Computed values

[HSE06 on r2SCAN+rVV10 geometries] wurtzite GaN with Sc on 8.33% of the cation sites, stress-free, one quasi-random Ga44Sc4N48 cell, lowest unconstrained path found for polarization reversal in 48 formula units: calculated E_gap (at the transition state) = 3.15 eV
[HSE06 on r2SCAN+rVV10 geometries] polar orthorhombic (Pca21) Hf0.5Zr0.5O2 with La on 6.25% of the cation sites and compensating vacancies on 1.56% of the O sites, (001) film at +3% biaxial strain, one quasi-random Hf15Zr15La2O63 cell, lowest unconstrained path found for polarization reversal in 32 formula units: calculated E_gap (at the transition state) = 5.02 eV
[HSE06 hybrid DFT] zinc-doped wurtzite BeO (50% of cation sites), stress-free, one quasi-random Be24Zn24O48 cell (remark: this method missed its lab check): calculated E_gap (counting any defect levels) = 4.37 eV
[HSE06 on r2SCAN+rVV10 geometries] antipolar orthorhombic (Pbca) HfO2 with La on 12.5% of the cation sites and F on 6.25% of the anion sites, stress-free, one quasi-random Hf28La4O60F4 cell (remark: not checked against measurements): calculated E_gap (counting any defect levels) = 5.89 eV
[HSE06 on r2SCAN+rVV10 geometries] zinc blende GaN with Mg on 12.5% of the cation sites and Ti on 12.5% of the cation sites, stress-free, one quasi-random Ga36Mg6Ti6N48 cell (remark: this method missed its lab check): calculated E_gap (counting any defect levels) = 3.18 eV
[HSE06 on r2SCAN+rVV10 geometries] rock salt Al0.67Sc0.33N with P on 8.33% of the anion sites, stress-free, one quasi-random Al32Sc16P4N44 cell (remark: this method missed its lab check): calculated E_gap (counting any defect levels) = 1.34 eV
[r2SCAN+rVV10] P21/c monoclinic phase of ZrO2 with Sc dopants at 6.25% of cation sites and charge-neutralizing O vacancies at 1.56% of sites, clamped to the polar phase's (001) plane at -1% biaxial strain, in its own lowest orientation, one quasi-random Zr30Sc2O63 cell (remark: not checked against measurements): calculated E_gap (counting any defect levels) = 3.92 eV
[r2SCAN+rVV10] oxygen-deficient Ga-doped rutile TiO2 (2 Ti-site Ga and 1 O vacancy in 8 f.u.), lowest arrangement found, (101) film clamped to the lattice of SnO2, space group P1 (remark: not checked against measurements; for one orientation of the dopants): calculated E_gap = 2.59 eV
[DFT (PBEsol)] Al-doped tetragonal (P42/nmc) ZrO2 with Al on 18.8% of cation sites and compensating vacancies on 4.69% of O sites, stress-free, one quasi-random Zr26Al6O61 cell (remark: not checked against measurements; the tetragonal cell is distorted, and is tetragonal only on average): calculated E_gap (counting any defect levels) = 3.62 eV
[DFT (PBEsol)] tetragonal (P42/nmc) Hf0.5Zr0.5O2 with Gd on 6.25% of the cation sites and compensating vacancies on 1.56% of the O sites, clamped to the polar phase's (001) plane at +3% biaxial strain, in its own lowest orientation, one quasi-random Hf15Zr15Gd2O63 cell (remark: not checked against measurements; the tetragonal cell is distorted, and is tetragonal only on average; 4f levels left out): calculated E_gap (counting any defect levels) = 3.86 eV
[r2SCAN+rVV10] tetragonal (P42/nmc) HfO2 with Pb on 6.25% of the cation sites and compensating vacancies on 3.12% of the O sites, stress-free, one quasi-random Hf30Pb2O62 cell (remark: not checked against measurements; the tetragonal cell is distorted, and is tetragonal only on average): calculated E_gap (counting any defect levels) = 3.91 eV
[HSE06 on r2SCAN+rVV10 geometries] orthorhombic ZrO2 (space group Pbca, antipolar), clamped to the polar phase's (001) plane at -2% biaxial strain, in its own lowest orientation (remark: not checked against measurements): calculated E_gap = 5.43 eV
[HSE06 on r2SCAN+rVV10 geometries] 0°-aligned ZrSe2 bilayer with AbC-BcA stacking order, sites lettered from the bottom, anions in capitals (remark: not checked against measurements): calculated E_gap = 1.05 eV
[HSE06 on r2SCAN+rVV10 geometries] polar orthorhombic (Pca21) Hf0.5Zr0.5O2 with Sc on 18.8% of the cation sites and compensating vacancies on 4.69% of the O sites, stress-free, one quasi-random Hf13Zr13Sc6O61 cell (remark: not checked against measurements; the polar phase is strongly distorted; a more distorted form of the stress-free polar phase is lower): calculated E_gap (counting any defect levels) = 5.33 eV
[r2SCAN meta-GGA] wurtzite ZnO alloyed with Li and Y at 16.7% and 16.7% of the cation sites, respectively, stress-free, one quasi-random Zn32Li8Y8O48 cell (remark: the same calculation in HSE06 missed its lab check): calculated E_gap (counting any defect levels) = 1.95 eV
[r2SCAN meta-GGA] wurtzite Zn0.67Mg0.33O with Zr on 2.08% of the cation sites and compensating vacancies on 2.08% of the cation sites, stress-free, one quasi-random Zn30Mg16ZrO48 cell (remark: the same calculation in HSE06 missed its lab check): calculated E_gap (counting any defect levels) = 1.88 eV